DFT results

Within r²SCAN, Ag substituting for Ti in TiNbCo4Al2 (P-4m2) (1 in 4) is found to have a N(E) within ~0.4 eV of EF of 0.724 states/eV per atom.
A (0001)-cut slab of intermetallic Ti2W3 (approximately 9 Å thick, {111} in cubic notation, with tantalum replacing the outermost titanium) was studied in PBEsol, where its theoretical Eg equals 0.00 eV.
Within PBEsol, the lutetium scandium iridium oxide Lu5ScIrO12 (P1) is found to have an atomic volume of 12.4 Å3/atom.
Within PBEsol, the (110) surface of MgSc3Ni2 (P4/mmm) (8.9 Å film) is found to have a work function φ of 3.47 eV.
Within HSE06, the magnesium copper phosphide MgCuP (P6_3mc) is found to have a theoretical minimum direct energy gap of 1.224 eV and a harmonic average of the effective mass of holes over crystal directions of 0.271 m₀.
Within r²SCAN+SOC, a neutral arsenic antisite on the indium site (As_In) (site 2 of 6) in In3AlN2As2 (Pm) (32-atom supercell) is found to have a N(E) within ~0.4 eV of EF of 0.068 states/eV per atom.
Ge substituting for O in anatase TiO2 (I41/amd) (1 in 20) was studied in r²SCAN, where its unit-cell parameter c equals 9.667 Å, its average nearest-neighbor distance at the 3-coordinate dopant site equals 2.505 Å and its ΔV_atom/V_atom equals 5.984 %.
The (10-10) surface plane of calcium gold indium germanide Ca3AuIn3Ge2 (P-62m) (12.7 Å thin film) was studied in PBEsol, where its N(E) within ~0.2 eV of EF equals 0.355 states/eV per atom.